YPm$_2$Si$_2$ (P4/mbm), compare: mixture by RPBE (remark: 4f moments left out) -> maximum local magnetic moment (RPBE) 0.00 μ_B